First-principles data

Crystal & Space group & Theory & Remark & Energy of formation [eV per atom] \\
\hline
trigonal O8 Si1 Ti3 & P3m1, no. 156 & vdW-DF-C09 & doubtful: it includes the strain energy of another functional's geometry & -3.0 \\
hexagonal Co3 Cu2 Ni1 & P-6m2, no. 187 & DFT-r2SCAN & - & 0.1 \\